Computed values

Pd2AgCu3 [I4/mmm] / HSE / energy of formation: -0.16 eV/atom
Rb₂ZnGeSe₄ [P4₂/mcm] / HSE / energy of formation: -0.76 eV/atom
AgAlSTe [C2], C2 order / r²SCAN / energy of formation: -0.63 eV/atom
PbCd₂Te₃ [C2/c] / HSE (remark: doubtful: it includes the strain energy of another functional's geometry) / energy of formation: -0.41 eV/atom
ScAuNiGa [P6₃mc] / PET-OMat-S (machine-learned potential) / energy of formation: -0.61 eV/atom
TlHgF3 [Pm-3m] / HSE (remark: doubtful: two programs disagree under PBEsol) / energy of formation: -1.61 eV/atom
Zn₂PtO₄ [Cmmm] / MACE-MPA-0 (machine-learned potential) / energy of formation: -1.11 eV/atom
In₄GaP₄Sb [Imm2] / MACE-MPA-0 (machine-learned potential) / energy of formation: -0.21 eV/atom